Calculated properties

Mg2NiP2 in P3 by r2SCAN+rVV10 → net spin moment 0.00 μB per atom
CoPd14Tl5BH4 in P4/m by r²SCAN → net spin moment 0.00 μB per atom
Sc2Si2N4Se in P4/n by r2SCAN+rVV10 → net spin moment 0.00 μB per atom
Cu2SnTaTe5 in P-1 by r2SCAN+rVV10 → net spin moment 0.00 μB per atom
LaMgNiN3 in P-1 by r²SCAN → net spin moment 0.00 μB per atom
HgIn2Te2 in P-3m1 by r2SCAN+rVV10 → net spin moment 0.00 μB per atom
Th3IrH4O4 in Amm2 by r²SCAN → net spin moment 0.00 μB per atom
LiB2H7 in P4122 by r²SCAN → net spin moment 0.00 μB per atom
SrLaVO4 in Cc by r²SCAN → net spin moment 0.00 μB per atom
La3O4F in Cmcm by r²SCAN → net spin moment 0.00 μB per atom
InNbWN4 in P-1 by r²SCAN → net spin moment 0.00 μB per atom
MnRu3As8 in P2/m by r²SCAN → net spin moment 0.00 μB per atom
In3AsS6 in C2/m by r2SCAN+rVV10 → net spin moment 0.00 μB per atom
Ir3O5 in Pmma by r²SCAN (remark: the magnetic order is undecided) → net spin moment 0.01 μB per atom
Co2GeO5 in C2/c by r2SCAN+U → net spin moment 0.00 μB per atom
Mg3VN2Se2 in P21 by r2SCAN+rVV10 (remark: the magnetic order is undecided) → net spin moment 0.12 μB per atom
Nb12MoSn3 in Pmmm by r²SCAN → net spin moment 0.00 μB per atom
monoclinic zinc tungstate by B3LYP → net spin moment 0.00 μB per atom
SrGaO in P21/m by r²SCAN → net spin moment 0.00 μB per atom
BiFe12O19 in Ama2 by r2SCAN+U (remark: the magnetic order is undecided) → net spin moment 0.66 μB per atom
LuSc3Mo2N6 in C222 by r²SCAN → net spin moment 0.00 μB per atom
Lu2RuO5 in P21/c by r²SCAN (remark: the magnetic order is undecided) → net spin moment 0.25 μB per atom
Hf5Ti2B2 in Cmc21 by r²SCAN → net spin moment 0.00 μB per atom
Cs2SiSb2 in Ibam by r²SCAN → net spin moment 0.00 μB per atom
Li2CoFeAlS5 in P1 by r²SCAN (remark: the magnetic order is undecided) → net spin moment 0.20 μB per atom
Ca3ZnO in Pm-3m by r²SCAN → net spin moment 0.00 μB per atom
Ba2NiIrO6 in R-3m by r²SCAN (remark: the magnetic order is undecided) → net spin moment 0.30 μB per atom
TiSnSi in P21/m by r²SCAN → net spin moment 0.00 μB per atom
Al2VO4 in Pbcm by r2SCAN+U → net spin moment 0.00 μB per atom
barium oxide in I-43d by r²SCAN → net spin moment 0.00 μB per atom
Ti5NiN in Cmc21 by r²SCAN (remark: the magnetic order is undecided) → net spin moment 0.08 μB per atom
SiO in C2221 by r²SCAN → net spin moment 0.00 μB per atom